Compound & Symmetry & Functional & Remark & Energy of mixing from Pb2CdSe3 and Pb2CdTe3 in the Immm structure [meV/atom] \\
\hline
monoclinic ordered Pb$_2$CdTe$_{1.5}$Se$_{1.5}$ & C2 & HSE06 hybrid DFT & doubtful: the cell and its end members may not have kept one structure & 11.19 \\